formula & case & method & remark & share of the named motion in the band [%] \\
\hline
amorphous SiO₂ surface with 4.1 OH groups per nm² & band of the skeletal bend at C bonded to two C and Si (mixed with the C-C stretch of CH bonded to two C; Si-C stretch of C bonded to two C and Si; one mode per cell) at the reacting site after the step O-H* + SiPh(OMe)3 → O-SiPh(OMe)2* + MeOH, cell area 1.5 nm² & r²SCAN+rVV10 & one small patch, and a learned potential made the glass; the product may have lower forms & 26 \\
Si(100)-(2×1):H,OH (one of each per dimer, OH at the same end of every dimer in a row) & band of the twist of CH2 bonded to C and N (mixed with the rock of CH3 bonded to C; the lower in wavenumber of 2 such; one mode per cell) at the reacting site after the step O-H* + Hf(NEtMe)4 → O-Hf(NEtMe)3* + HNEtMe, cell area 1.2 nm² & r²SCAN+rVV10 & the product may have lower forms & 74 \\
hydroxylated (1̄11) surface of monoclinic HfO₂ with 2.3 terminal OH/nm² and 2.3 bridging OH/nm² & band of the Zn-O stretch of O bonded to two Hf and Zn (mixed with the motion of the slab's own bonds; 2 modes per cell) at the reacting site after the step O-H* + ZnEt2 → O-ZnEt* + C2H6, cell area 1.3 nm² & r²SCAN+rVV10 & the product may have lower forms; less sure, as it couples to atoms that were held & 18 \\
(0001) face of beta-Si₃N₄ carrying 6.0 NH₂ sites and 6.0 NH sites per nm² & band of the bend of NH bonded to two Si (mixed with the torsion of NH2 bonded to Si; the 4th highest in wavenumber of 4 such; one mode per cell) at the reacting site before the step N-HfCl3* + NH3 → N-HfCl2(NH2)* + HCl (earlier: HfCl4 binds at N-H and loses Cl as HCl), cell area 1.5 nm² & r²SCAN+rVV10 & - & 54 \\